{"formula": "SrAgNiZn", "sg": "R3m", "xc": "r²SCAN", "formation energy from the elements [eV/atom]": -0.09}
{"formula": "Li2Pb2Se3", "sg": "C2/m", "xc": "DFT-LDA", "formation energy from the elements [eV/atom]": -0.80}
{"formula": "Ta2NbB6", "sg": "P6/mmm", "xc": "SevenNet-0 (machine-learned potential)", "formation energy from the elements [eV/atom]": -0.70}
{"formula": "IrPtCu", "sg": "P4/nmm", "xc": "r2SCAN-L", "formation energy from the elements [eV/atom]": -0.04}
{"formula": "CuBO2", "sg": "I-42d", "xc": "RPA@r2SCAN", "formation energy from the elements [eV/atom]": -1.70}
{"formula": "Li2Zn2AsP", "sg": "Cm", "xc": "vdW-DF-cx", "remark": "doubtful: it includes the strain energy of another functional's geometry", "formation energy from the elements [eV/atom]": -0.50}
{"formula": "SrPdP", "sg": "P6_3/mmc", "xc": "HSE", "formation energy from the elements [eV/atom]": -1.11}
{"formula": "Cu5Al", "sg": "F-43m", "xc": "GGA-PBEsol", "formation energy from the elements [eV/atom]": 0.01}
{"formula": "InGa5Sb6", "sg": "P3m1", "xc": "DFT-LDA", "remark": "doubtful: it includes the strain energy of another functional's geometry", "formation energy from the elements [eV/atom]": -0.08}
{"formula": "SnPtS2Se2", "sg": "Imm2", "xc": "r²SCAN", "formation energy from the elements [eV/atom]": -0.47}
{"formula": "GaAl4Sb3As2", "sg": "R3m", "xc": "MACE-MPA-0 (machine-learned potential)", "formation energy from the elements [eV/atom]": -0.24}
{"formula": "La2CoGaSb", "sg": "P4/mmm", "xc": "GGA-PBEsol", "formation energy from the elements [eV/atom]": -0.70}